Simulation summary

Crystal; Symmetry; System; Functional; Remark; Result
ScCd2SbO6; P21/c; temperature: 300; r2SCAN meta-GGA; -; "LTC in the direction of easiest heat flow at 300 K from the phonon Boltzmann equation at the r2SCAN level 4.38 W/(m K); mean κ_lat at 300 K with no phonon–isotope scattering (r2SCAN phonon BTE) 3.97 W/(m K); four-phonon scattering fraction for heat-carrying modes at 300 K from the Boltzmann transport equation with r2SCAN 14.9 %; thermal-conductivity-weighted median phonon mean free path at 300 K from r2SCAN BTE calculations 51.3 nm; aa component of the lattice thermal conductivity tensor at 300 K (BTE with r2SCAN force constants) 3.76 W/(m K); κL along b at 300 K (r2SCAN, phonon BTE) 3.75 W/(m K)"
Bi3SiS6; Cmc21; -; r²SCAN+rVV10; -; calculated Eg 0.0 eV
V3Ta; Fm-3m; -; r2SCAN meta-GGA; -; "ρ 9.32 g/cm^3; formation energy with respect to competing phases 120 meV per atom; cohesive energy 5.48 eV/atom; DOS(EF) 1.12 per eV per atom"
GaAgTeS; Cc; -; r²SCANh, of the electrons alone, at long wavelengths; -; "optical birefringence 0.097; n 2.709"
NaNb5Se8; C2/m; -; r2SCAN meta-GGA; -; magnetization M 0.0 Bohr magnetons per atom
Ti3Pb2O8; Cmc21; -; r2SCAN meta-GGA; -; magnetization M 0.0 Bohr magnetons per atom
UNi8; I4/mmm; (101) surface, no spin; r2SCAN meta-GGA; -; γ_surf 2.0 J/m2
lithium nickel orthosilicate; Pmn21; -; r²SCAN+U; -; K0 100 GPa
Sr6YAlB6O18; R-3; -; Boltzmann equation in r²SCAN; -; "fraction of the phonon thermal conductivity carried by interband tunneling at 300 K (r2SCAN BTE) 16.10 %; ratio of κL in the most conductive direction to that in the least conductive at 300 K (Boltzmann transport, r²SCAN) 1.12; minimum over directions of the r2SCAN lattice thermal conductivity (LTC) at 300 K 2.30 W/(m K); mean relative phonon linewidth at 300 K (BTE, r2SCAN) 2.30 %; isotropic average of the lattice thermal conductivity tensor at 300 K (Boltzmann transport, r2SCAN meta-GGA) 2.39 W/(m K)"
CrLi2F6; P42/mnm; -; r²SCAN+U; -; formation enthalpy -2.9 eV/atom
CsTeSe3; P21/c; -; G0W0 from r²SCAN; -; "G₀W₀ conduction-band complexity factor 2.7; minimum eigenvalue of the G0W0 electron effective mass tensor 0.31 mₑ; G₀W₀ conduction-band effective mass in the heavy-mass direction 2.23 mₑ; assured n-type complexity factor calculated with G0W0 2.7; assured G0W0 electron DOS effective mass 1.07 mₑ"
Rh3Ni; P63/mmc; (10-10)-oriented surface; r2SCAN meta-GGA; -; γ_surf 2.2 J/m2
InAsS4; P2/m; -; r²SCAN+rVV10; -; cell volume per atom 21 Å^3/atom
Ca2GdO3; P-3m1; -; r²SCAN+rVV10; -; "shear modulus 85 GPa; E 211 GPa"
KTlBi; C2/m; -; r2SCAN meta-GGA; -; magnetization M 0.0 Bohr magnetons per atom
tetraboron carbide; Cm; -; at 0 K, r²SCAN; -; "largest linear electro-optic coefficient at constant strain 0.23 pm/V; maximum clamped EO figure of merit n³r/εr (εr in the field direction) 0.56 pm/V; maximum clamped electro-optic figure of merit n³r 4.09 pm/V"
AlSc4N3; P63/mmc; -; r2SCAN meta-GGA; -; "ρ 3.76 g/cm^3; formation energy with respect to competing phases 39 meV per atom; cohesive energy 5.98 eV/atom; DOS(EF) 0.25 per eV per atom"
YAgTe2; P-421m; -; r2SCAN meta-GGA; -; calculated Eg 1.1 eV
Bi2Si3O9; P63/m; -; r²SCAN, of the electrons alone, at long wavelengths; -; "optical birefringence 0.054; n 1.841"
SiTeS; P-1; temperature: 600, bands: hse06, carriers: holes, doping: 19; strained cells' stresses (r²SCAN); -; AMSET input longitudinal modulus 17 GPa
Sn3Te4; R-3m; -; r²SCAN+rVV10; -; "a-axis plasma frequency 3.43 eV; b-axis plasma frequency 3.43 eV; ħω_p,c 2.93 eV; largest principal value of the plasma frequency tensor 3.43 eV"
Al4CoFe3; P4/mmm; -; r2SCAN meta-GGA; -; cell volume per atom 12 Å^3/atom
Pt3Sr2; Cmce; -; the bands' velocities (r²SCAN, with PBEsol's spin-orbit correction); -; plasma frequency ωp (r²SCAN, with any spin-orbit correction) 2.90 eV
barium tetragermanate; P321; wavelength: 193, thickness: 2000, diameter: 50, bias: 3, gap: HSE06, bands: semilocal, electron mobility: 66; AMSET (on r²SCAN's bands); with an input set by hand; mobility μp of holes in the photodiode material 1.0 cm² V⁻¹ s⁻¹